Zr$_6$C in #162 was studied in MS2, where its volume equals 21 Å³ per atom.